Simulation summary

With r2SCAN, we obtain for bismuth replacing titanium (Bi(Ti)) in TiSi (Pnma) a Bader charge on Bi of 0.22 e, an atomic magnetic moment of bismuth of 0 μ_B, a defect relaxation volume of 17.3 Å^3, a minimum Bi-Si distance of 2.61 Å and a minimum Bi-Ti distance of 3.05 Å.